DFT results

Within DFT (PBEsol), BeZn3SeTe3 (Cm) is found to have a lowest optical phonon frequency at Γ (imaginary shown as negative) of 41.14 1/cm. mercuric iodide (HgI2) (Cmc21, orthorhombic) (at 0.5 GPa) was studied in rVV10, where its lowest optical phonon frequency at Γ (imaginary shown as negative) equals 13.08 1/cm. PbOsBe (I4mm, tetragonal) was studied in N12, where its lowest optical phonon frequency at Γ (imaginary shown as negative) equals 69.20 1/cm. Within hybrid DFT (HSE06), Zn4PdPt2 (I4/mmm, tetragonal) is found to have a lowest optical phonon frequency at Γ (imaginary shown as negative) of 39.30 1/cm. Within MACE-MPA-0 (machine-learned potential), Ti6BSb2 (P-62m) is found to have a lowest optical phonon frequency at Γ (imaginary shown as negative) of 101.3 1/cm. BaTeI (Immm, orthorhombic) was studied in PET-MAD-S 1.6 (machine-learned potential), where its lowest optical phonon frequency at Γ (imaginary shown as negative) equals 31.87 1/cm, its isotropic average of the lattice thermal conductivity tensor at 300 K equals 1.095 W/m-K and its isotropic average of the lattice thermal conductivity tensor at 300 K in the absence of isotopic disorder equals 1.097 W/m-K. AuAgY2Ca2Se2Te4 (Amm2, orthorhombic) (on the lattice of Sr2Y2AgAuSe2Te4) was studied in DFT (PBEsol), where its lowest optical phonon frequency at Γ (imaginary shown as negative) equals 18.72 1/cm. Al3NSb2 (I-4m2, tetragonal) was studied in PET-OMAD-S (machine-learned potential), where its lowest optical phonon frequency at Γ (imaginary shown as negative) equals 53.64 1/cm. Within PET-MAD-S 1.6 (machine-learned potential), Ga2Al4P3N3 (P3m1) is found to have a lowest optical phonon frequency at Γ (imaginary shown as negative) of 62.49 1/cm. Fe2CoSi (F-43m) (on the lattice of Fe2CoGe) was studied in BEEF-vdW, where its lowest optical phonon frequency at Γ (imaginary shown as negative) equals 224.5 1/cm. Within PET-MAD-S 1.6 (machine-learned potential), PtAu5 (C2/m) is found to have a lowest optical phonon frequency at Γ (imaginary shown as negative) of 55.46 1/cm. Ge5Si2C (P3m1, trigonal) (-1.5% uniaxial strain along [11-20]) was studied in DFT (r2SCAN), where its lowest optical phonon frequency at Γ (imaginary shown as negative) equals 62.97 1/cm. In3SbSe2 (I4/mmm, tetragonal) was studied in hybrid DFT (HSE06), where its lowest optical phonon frequency at Γ (imaginary shown as negative) equals 14.59 1/cm. MgBaB2O5 (C2, monoclinic) (-1% biaxial strain in the (100) plane) was studied in HSE12s, where its lowest optical phonon frequency at Γ (imaginary shown as negative) equals 113.3 1/cm. CaAsPN4 (Cc, monoclinic) was studied in DFT (r2SCAN), where its lowest optical phonon frequency at Γ (imaginary shown as negative) equals 107.0 1/cm, its mean high-frequency relative permittivity equals 4.483 and its directionally averaged long-wavelength refractive index equals 2.117. La3P2Se (Immm, orthorhombic) (on the lattice of La3P2S) was studied in DFT (r2SCAN), where its lowest optical phonon frequency at Γ (imaginary shown as negative) equals 93.08 1/cm.